Computed values

According to PBE, RuZnP<sub>2</sub> in R3m has a density of states within about 0.2 eV of the Fermi level of 0.702 states/eV per atom and a mean Fermi velocity of 3.840 10⁵ m/s.

At the r2SCAN level, Mo<sub>2</sub>WNb in Cmm2 (+3% [100] uniaxial strain) shows a density of states within about 0.2 eV of the Fermi level of 0.469 states/eV per atom and a mean Fermi velocity of 6.974 10⁵ m/s.

According to rev-vdW-DF2, alpha-zirconium in P6<sub>3</sub>/mmc has a density of states within about 0.2 eV of the Fermi level of 1.137 states/eV per atom and a mean Fermi velocity of 3.159 10⁵ m/s.

At the PBE+D3(BJ) level, SbNbCl4I4 in Pmmm shows a density of states within about 0.2 eV of the Fermi level of 0.304 states/eV per atom.

At the PBE level, TiSc<sub>3</sub>N<sub>4</sub> in Pm-3m (-1.5% equibiaxial strain in (110)) (remark: doubtful) shows a density of states within about 0.2 eV of the Fermi level of 0.164 states/eV per atom.

According to r²SCAN+rVV10, Cr<sub>2</sub>OTeI<sub>2</sub> in Pmm2 has a density of states within about 0.2 eV of the Fermi level of 0.477 states/eV per atom, a spin polarisation near the Fermi level of 85.24 % and a largest spin moment on one atom of 3.562 μB.

According to PW91, Nb<sub>3</sub>W in P4/mmm (ε<sub>biax</sub> = +1.6% in the (100) plane, all other strains zero) has a density of states within about 0.2 eV of the Fermi level of 1.197 states/eV per atom, an energy relative to the unstrained cell of 11.12 meV/atom and a mean in-plane stress, positive in tension of 6.240 GPa.

At the SCAN level, NiCoSi<sub>4</sub> in R-3m (+2% equibiaxial strain in (0001)) shows a density of states within about 0.2 eV of the Fermi level of 0.179 states/eV per atom.

At the rev-vdW-DF2 level, ordered TiSSe<sub>0.5</sub>Te<sub>0.5</sub> in P3m1 (lattice fixed to that of Mo<sub>2</sub>S<sub>2</sub>SeTe) shows a density of states within about 0.2 eV of the Fermi level of 0.721 states/eV per atom.

According to PBE, HgSbO<sub>2</sub> in R-3m has a density of states within about 0.2 eV of the Fermi level of 0.555 states/eV per atom and a mean Fermi velocity of 2.495 10⁵ m/s.

According to rev-vdW-DF2, SnHfS<sub>4</sub> in Cmmm (-0.75% [100] uniaxial strain) has a density of states within about 0.2 eV of the Fermi level of 0.075 states/eV per atom.

According to r2SCAN, FeNi in Pm-3m has a density of states within about 0.2 eV of the Fermi level of 1.280 states/eV per atom, a mean Fermi velocity of 3.166 10⁵ m/s, a spin polarisation near the Fermi level of -78.37 % and a largest spin moment on one atom of 3.096 μB. Experimentally, Fe0.5Ni0.5 (alloy, Fm-3m) has an ordered moment of 2.6 μB (for Fe, neutron diffraction and magnetometry).